First-principles data

Task: estimate the r2SCAN+rVV10 with HSE06 band edges result for Ga vacancy in CuGa2AsTe2 (I-4m2) (remark: further charges may be stable).
Answer: (2-/3-) triple acceptor level above the valence band 0.51 eV and (2-/3-) triple acceptor level below the conduction band 0.43 eV

Q: What does hybrid DFT (HSE06) give for Mg on Sc's site in KScO2 (R-3m) (remark: further charges may be stable)?
A: The (1+/0) donor level above the valence band is 0.60 eV, the (1+/0) donor level below the conduction band is 4.77 eV, the (0/1-) acceptor level above the valence band is 0.66 eV and the (0/1-) acceptor level below the conduction band is 4.70 eV.